formula & case & functional & remark & E(+6/+5) − E$_{V}$, with E$_{V}$ of amorphous InGaZn$_{4}$O$_{7}$ [eV] & E(+5/0) − E$_{V}$, with E$_{V}$ of amorphous InGaZn$_{4}$O$_{7}$ [eV] \\
\hline
N on O's site with added H near the interface of amorphous HfO2 on amorphous InGaZn4O7 & 2.7 Å into the amorphous InGaZn4O7 from interface 1 & r2SCAN & one site in one model; the glass itself may hold the carrier; the passivant doesn't stay bonded at the defect; includes a wider rearrangement of the stack; an unsure charge correction; its depth differs with its charge; the same calculation in HSE06 missed its lab check & 0.39 & 1.03 \\